Simulation summary

- monoclinic Zr2TiS3H3I3 (#8), in the unit cell of Zr2TiS3H3Br3: MACE-MPA-0+D3(BJ) (machine-learned potential) minimum optical phonon frequency ω_min at the Γ point (imaginary modes negative) 105.0 1/cm